Calculated properties

aqueous half-reaction [Cu(C6H5O7)(H2O)3]⁻ + e⁻ ⇌ [Cu(C6H5O7)(H2O)]²⁻ + 2 H2O, ligand, in any protonation state: citrate / r2SCAN-D4/SMD//B3LYP-D4 with no outer waters and a literature proton hydration energy (remark: the same calculation in ωB97M-V/SMD missed its lab check; the method's mean absolute error on like measurements is 0.26 V) / standard reduction potential vs SHE -0.36 V
SiPh(OMe)3 adsorbed on β-Si3N4(0001) with 6.0 F and 6.0 NH per nm², coverage 0.67 per nm², intact / RPBE-D3//r2SCAN+rVV10 (remark: not checked against measurements) / adsorption energy (negative if bound) -0.69 eV
Cl-covered Mo(111) surface (atomic Cl adlayer), supercell area of 1.2 nm² / RPBE//rev-vdW-DF2 / mean formation energy per adsorbate (0.8 per nm², against Cl2(g)) -2.61 eV / mean formation energy per adsorbate (3.3 per nm², against Cl2(g)) -2.69 eV / mean formation energy per adsorbate (5.8 per nm², against Cl2(g)) -2.70 eV / mean formation energy per adsorbate (6.7 per nm², against Cl2(g)) -2.62 eV / mean formation energy per adsorbate (7.5 per nm², against Cl2(g)) -2.50 eV / mean formation energy per adsorbate (9.2 per nm², against Cl2(g)) -2.18 eV
zinc blende ZnO with Mg on 4.17% of the cation sites, stress-free, one quasi-random Zn46Mg2O48 cell / DFT (LDA) (remark: not checked against measurements) / energy relative to the wurtzite phase 14.1 meV per formula unit
reactant complex of the gas-phase reaction Ru(C2H5)Cp(CO)2 + HOSiH2OSiH2OH → Ru(OSiH2OSiH2OH)Cp(CO)2 + C2H6, singlet; second reactant: a molecular model of a pair of neighbouring silanols; surface modeled: silica / PBE0-D3(BJ)//ωB97X-D3(BJ) (remark: not checked against measurements) / enthalpy at 298 K relative to the separated reactants -29.5 kJ/mol
reaction Ir(acac)(CO)* → Ir(acac)* + CO* on Ir(211), acac: acetylacetonate / rev-vdW-DF2 (remark: this method missed its lab check) / activation barrier from the adsorbed reactant 0.15 eV
In dangling-bond defect (two In–P back bonds, one In–O) in the interfacial region of Al2O3 on In-terminated InP(001), 0.5 Å into the InP from interface 1, the upper cation-terminated (001) face of InP against Al2O3, total charge +1, reaction: In-H + H in a bond of the channel → bare In + H2 / r2SCAN + harmonic transition-state theory (remark: one path at one site in one model; the bonds that change differ from those named; an end point may not be fully relaxed; only H's modes are counted; no tunnelling; not checked against measurements) / kinetic isotope effect on the reverse rate, hydrogen over deuterium (at 125 °C) 4.1 / kinetic isotope effect on the reverse rate, hydrogen over deuterium (at 400 °C) 2.8
InGaZnO4 with an amorphous structure, O atom (of a hydroxyl; neighbours Zn at 2.10 Å (which has 5 O), In at 2.12 Å (6 O), In at 2.25 Å (6 O); H at 0.975 Å; 0.98 Å from the defect) at interstitial H (charge -1; as a hydroxyl; nearest metals Zn at 2.1 Å, Ga at 2.4 Å, In at 2.5 Å, Zn at 2.6 Å and Zn at 2.7 Å) / LAK on r2SCAN geometries (remark: such values missed their lab check; a learned potential made the glass; metals trap two of the electrons, and in HSE06 such forms are almost never as stable as charge +1; includes a lasting rearrangement of the glass) / quadrupole coupling C_Q of ¹⁷O -5.84 MHz / field-gradient asymmetry η 0.58
gas-phase reaction NbEt5 → NbHEt4 + C2H4 / transition-state theory on CCSD(T)//ωB97M-V (remark: not checked against measurements; the saddle lies below the separated products) / log10 of the high-pressure rate constant in s⁻¹ (200 °C) 1.1 / log10 of the high-pressure rate constant in s⁻¹ (300 °C) 3.1 / log10 of the high-pressure rate constant in s⁻¹ (400 °C) 4.5
CHF3 adsorbed on OH-terminated amorphous SiO2 (4.1 OH nm⁻²), intact molecule, surface coverage 0.69 nm^-2 / rev-vdW-DF2//r2SCAN+rVV10 (remark: the same calculation in r2SCAN+rVV10 missed its lab check; one small patch, and a learned potential made the glass; the surface is metastable, as it has a lower form) / adsorption energy (negative if bound) -0.35 eV
AlH2I on Al/Ir-terminated IrAl(110) / optB88-vdW//rev-vdW-DF2 (remark: the same calculation in rev-vdW-DF2 missed its lab check; a bond is so stretched that an adsorbate may be little more than its pieces) / adsorption energy (negative if bound) -3.48 eV / formation energy (against Al(s), HI(g) and H2(g)) -3.73 eV
the reaction CH2NH* → CH2N* + H* on Ni-terminated δ-Ni2Si(100) (axes b < a < c) / RPBE//rev-vdW-DF2 / activation barrier from the adsorbed reactant 1.38 eV / energy of the transition state relative to the gas-phase reactant 0.57 eV
gas-phase dissociation AlCl2(OSiMe3) → AlCl(OSiMe3) + Cl / PBE0-D3(BJ)//ωB97X-D3(BJ) (remark: not checked against measurements) / bond dissociation energy at 0 K 4.90 eV
clean anatase TiO2(101), ligand transfer O* + Hhfac → O-H* + hfac*, which hands hfac to a top Ti atom (originally bonded to 5 O), 1.55 nm² supercell / r2SCAN+rVV10 / O-Ti distance at the transition state (a bond that the reaction forms) 2.19 Å / H-O distance at the transition state (a bond that the reaction forms) 1.30 Å / H-O distance at the transition state (a bond that the reaction breaks) 1.12 Å / lower bound on the transition state's imaginary frequency 485 cm-1
o-hafnium oxide (Pca21), interstitial nickel diffusion, path: the lowest for long-range travel along one line, charge +2 / DFT-PBEsol (remark: not checked against measurements) / migration barrier 2.12 eV / migration volume (positive if pressure raises the barrier) 2.2 Å³
[1-100]-tilt (33-67) symmetric grain boundary in hexagonal close-packed ruthenium / DFT-r2SCAN / radius of the largest interstitial hole, to the nearest nucleus 2.26 Å
gaseous MoH(OSiH2OSiH3)Cp2 / ωB97X-D3(BJ) / dipole moment 4.93 D
(100)-oriented MgO with a clean surface, reaction Mg* + MoF6(g) → [1 Mo in Mg's place, with 4 F adsorbed]* + MgF2(g) at a top Mg atom (originally bonded to 5 O), 1.41 nm² supercell / RPBE//r2SCAN+rVV10 (remark: not checked against measurements) / reaction energy of the conversion -2.24 eV
wurtzite gallium nitride (P63mc), gallium vacancy, net magnetization 1 μB (q = -2), 0 μB (q = -3) / DFT-r2SCAN (remark: such values missed their lab check) / emission width at 0 K (hole capture at charge -3) 0.29 eV
amorphous In-Ga-Zn oxide (In:Ga:Zn = 1:4:1), O atom (neighbours Ga at 1.88 Å (which has 5 O), Ga at 1.89 Å (4 O), Ga at 1.90 Å (3 O); 2.93 Å from the defect) at an O vacancy (charge +1; the missing O was bonded to 1 In and 2 Ga; nearest metals Ga at 1.8 Å, Ga at 2.0 Å, In at 3.1 Å, Ga at 3.2 Å and Zn at 3.3 Å) / LAK on r2SCAN geometries (remark: not checked against measurements; a learned potential made the glass; this form is never the stable one in HSE06) / isotropic ¹⁷O hyperfine coupling -63.2 MHz / principal ¹⁷O hyperfine value (smallest in size) -55.0 MHz / principal ¹⁷O hyperfine value (middle in size) -55.1 MHz / principal ¹⁷O hyperfine value (largest in size) -79.4 MHz
the gas-phase reaction cyclo[C(CH2CH3)CH2CH2CH2CH2CH] → cyclo[C(CH2CH3)CHCH2CH2CHCH] + H2 / transition-state theory on CCSD(T)//PBE0-D3(BJ) with Lindemann falloff (remark: the same calculation in ωB97M-V missed its lab check on main-group rates) / log10 of the rate constant in s⁻¹ (300 °C, in 100 Pa of N2) -10.8
amorphous AlF3 model, reaction Al* + 3 F* + 3 H2(g) → Al vacancy + AlH3(g) + 3 HF(g) at a top Al atom (originally bonded to 5 F), 1.39 nm² supercell / rev-vdW-DF2//r2SCAN+rVV10 (remark: r2SCAN+rVV10 missed its lab check on which materials etch; one site of one small amorphous model) / overall reaction energy per atom removed 8.79 eV
amorphous 4:2:3 indium-gallium-zinc oxide, O atom (bonded to 1 In, 1 Ga and 1 Zn; 3.35 Å from the defect) at interstitial H (charge -1; as H on metal; nearest metals Zn at 1.6 Å, Zn at 2.0 Å, Ga at 2.5 Å, In at 3.2 Å and In at 3.2 Å) / DFT-r2SCAN (remark: such values missed their lab check; a learned potential made the glass; usually not the lowest form at this charge) / quadrupole coupling C_Q of ¹⁷O 5.81 MHz / field-gradient asymmetry η 0.43
the gas-phase dissociative electron attachment e⁻ + SiEt2Cl → SiEtCl⁻ + C2H5 / r2SCAN-D4//ωB97X-D3(BJ) (remark: not checked against measurements) / thermochemical threshold energy at 0 K 1.22 eV
rhodium (Fm-3m), niobium-vacancy complex (V_Rh–Nb_Rh), most stable configuration on the diffusion path / DFT-r2SCAN (remark: a rival form or path lies close; the same calculation in PBEsol missed its lab check) / lowest principal value of the elastic dipole (positive if it expands the crystal) -4.6 eV / middle principal value of the elastic dipole (positive if it expands the crystal) -2.1 eV / highest principal value of the elastic dipole (positive if it expands the crystal) -1.8 eV
aqueous cleavage of the Si-O bond of Si(OH)-O at a corner of the cube Si8O12, whose other corners bear H (a cluster model of SiO2) by OH⁻, 3 additional explicit H₂O, etchant at 1 mol L⁻¹, associative reaction path / LC-ωPBE-D3(BJ)/SMD//B3LYP-D4 (remark: this method missed its lab check) / Gibbs energy barrier at 25 °C (largest rise from the reactants or any minimum reached first) 71.6 kJ/mol / log10 of the Eyring rate per bond in s⁻¹ (25 °C, 1 mol/L of etchant) 0.2
otherwise clean Si(001)-2×1, reaction BCl* → B* + Cl* (decomposition of an adsorbed fragment; the group's Cl moves to a surface Si atom that is bonded to its site) bridging neighbouring atoms of two dimers in one row (Si and Si), 2.36 nm² cell / r2SCAN+rVV10 (remark: a state with two lone dangling bonds may have a lower, spin-polarized form; the surface rearranged as it relaxed) / length of the new Cl-Si bond in the product 2.07 Å
gas-phase dissociative electron attachment e⁻ + Si(OMe)3(StBu) → Si(OMe)3 + StBu⁻ / r2SCAN-D4//ωB97X-D3(BJ) (remark: not checked against measurements) / thermochemical threshold energy at 0 K 1.89 eV
gallium arsenide (F-43m), N_As at the (111) CTB, rotation twin boundary, defect charge 0, with respect to the same defect in the bulk / r2SCAN (VASP) (remark: not checked against measurements) / site energy (1.2 Å from the fault's middle towards the cation face, in hexagonal stacking) 0.015 eV / site energy (2.1 Å from the fault's middle towards the anion face, in cubic stacking) 0.010 eV / site energy (4.5 Å from the fault's middle towards the cation face, in cubic stacking) 0.005 eV / site energy (5.3 Å from the fault's middle towards the anion face, in cubic stacking) -0.001 eV
gaseous Os(OH)3⁺, triplet, cation of: trihydroxoosmium / ωB97X-D3(BJ) / zero-point energy 1.107 eV / lowest harmonic wavenumber 182 cm-1 / highest harmonic wavenumber 3747 cm-1
gas-phase dissociative ionization e⁻ + Ti(allyl)Cl3 → Ti(allyl)Cl2 + Cl⁺ + 2 e⁻ / ωB97M-V//ωB97X-D3(BJ) (remark: not checked against measurements) / thermochemical threshold energy at 0 K 16.32 eV
anatase-phase TiO2 with 2 Al substituted for Ti and 1 O atom removed in a cell of 12 formula units, 1 SQS cell, stress = 0 / DFT (LDA) (remark: the same calculation in r2SCAN+rVV10 missed its lab check; these methods wrongly put other TiO2 phases below rutile) / energy relative to the rutile phase -35.3 meV per formula unit